Simulation summary

We ran r2SCAN+rVV10 on the reaction H2O(g) → OH* + H* (dissociative adsorption) at facing atoms of two dimer rows (bare Si and bare Si) on clean Si(001)-(2×1) surface (2.36 nm² cell) (remark: a state with two lone dangling bonds may have a lower, spin-polarized form) and found that its final-state O–Si bond length (new bond) is 1.65 Å and its final-state H–Si bond length (new bond) is 1.49 Å.